{"formula": "freestanding (001)-oriented brookite (Pbca) TiO2 film 6 cation layers thick", "case": "indexed on a 9.2 × 5.4 × 5.1 Å cell, at -2% biaxial strain, bare", "xc": "one-shot HSE06 on r²SCAN+rVV10 orbitals and geometries", "remark": "not checked against measurements; these methods wrongly put other TiO2 phases below rutile", "energy relative to the bulk rutile (P42/mnm) phase without strain [meV per cation]": 242.9, "energy of the equally strained crystal that it was cut from relative to the bulk rutile (P42/mnm) phase without strain [meV per cation]": -20.4}